First-principles data

We ran DFT (PBE) on Sc3InN4 (R-3m, no. 166) and found that its cell volume per atom is 12 A^3/atom.